Simulation summary

Cs₂RbKF₄ (P2/m) was studied in DFT-r2SCAN, where its mean Bader basin volume (Cs) equals 34.7 Å³, its mean Bader basin volume (Rb) equals 26.2 Å³, its mean Bader basin volume (K) equals 21.0 Å³ and its mean Bader basin volume (F) equals 18.3 Å³. Within DFT-r2SCAN, terbium disulfide (TbS₂) (P2₁/c) is found to have a mean Bader basin volume (Tb) of 15.5 Å³ and a mean Bader basin volume (S) of 22.7 Å³. Within r²SCAN+rVV10, (C₄H₈O₂S₂)(C₄H₆O₄) (P1̄) is found to have a mean Bader basin volume (C) of 7.9 Å³, a mean Bader basin volume (H) of 5.0 Å³, a mean Bader basin volume (O) of 16.5 Å³ and a mean Bader basin volume (S) of 15.5 Å³. NaBaAgSnSe4 (I-4) was studied in r²SCAN+rVV10, where its mean Bader basin volume (Na) equals 10.5 Å³, its mean Bader basin volume (Ag) equals 24.8 Å³, its mean Bader basin volume (Ba) equals 28.4 Å³, its mean Bader basin volume (Sn) equals 20.0 Å³ and its mean Bader basin volume (Se) equals 36.2 Å³. Zr₂VIr₃ (P6₃/mmc) was studied in DFT-r2SCAN, where its mean Bader basin volume (Zr) equals 13.5 Å³, its mean Bader basin volume (V) equals 10.0 Å³ and its mean Bader basin volume (Ir) equals 20.7 Å³. Within DFT-r2SCAN, Sc4ZrZn (P4/mmm) is found to have a mean Bader basin volume (Sc) of 17.2 Å³, a mean Bader basin volume (Zr) of 37.0 Å³ and a mean Bader basin volume (Zn) of 30.3 Å³. C₁₀H₁₈Al₂N₂O₁₂ (C2) was studied in r²SCAN+rVV10, where its mean Bader basin volume (N) equals 9.1 Å³, its mean Bader basin volume (H) equals 4.2 Å³, its mean Bader basin volume (Al) equals 3.2 Å³, its mean Bader basin volume (C) equals 6.6 Å³ and its mean Bader basin volume (O) equals 16.1 Å³. Within DFT-r2SCAN, La2Ir2Cu (C2/c) is found to have a mean Bader basin volume (La) of 21.3 Å³, a mean Bader basin volume (Ir) of 24.1 Å³ and a mean Bader basin volume (Cu) of 17.0 Å³. SmScSi (I4/mmm) was studied in DFT-r2SCAN, where its mean Bader basin volume (Sm) equals 22.2 Å³, its mean Bader basin volume (Sc) equals 14.7 Å³ and its mean Bader basin volume (Si) equals 33.6 Å³. Ba₂MnZrSe₅ (Cmc2₁) was studied in r²SCAN+rVV10, where its mean Bader basin volume (Ba) equals 26.6 Å³, its mean Bader basin volume (Mn) equals 14.6 Å³, its mean Bader basin volume (Zr) equals 14.0 Å³ and its mean Bader basin volume (Se) equals 34.2 Å³. YScCuZn (F4̄3m) was studied in DFT-r2SCAN, where its mean Bader basin volume (Y) equals 16.1 Å³, its mean Bader basin volume (Sc) equals 12.9 Å³, its mean Bader basin volume (Cu) equals 24.7 Å³ and its mean Bader basin volume (Zn) equals 25.4 Å³. Within DFT-r2SCAN, Mn₃Zn (P4/mmm) is found to have a mean Bader basin volume (Mn) of 14.1 Å³ and a mean Bader basin volume (Zn) of 15.6 Å³.